Simulation summary

gas-phase reaction TaCl5(CO) → TaCl5 + CO by PBE0-D3(BJ) → Ta-C distance to the leaving ligand in the reactant 2.359 Å, total Wiberg-Mayer bond order to the leaving ligand 0.38, relaxed force constant of the bond that breaks 76 N/m, Bader charge on the leaving ligand in the reactant 0.02 e, electronic dissociation energy to unrelaxed fragments 68 kJ/mol